Computed values

We ran r2SCAN+rVV10 on a full inhibitor layer of 2,2,6,6-tetramethyl-3,5-heptanedione (enol) (bound by Hthd → C11H19O2* + ½ H2) on bare Cu(111) slab (1.48 nm² cell, 1.3 molecules per nm²) and found that its largest opening diameter after removal of the most weakly bound molecule is 7.9 Å, its van der Waals footprint of the molecules as a fraction of the surface area is 0.73, its maximum opening diameter is 2.8 Å and its average adsorbate height above the surface (to the top atom of each molecule) is 5.8 Å.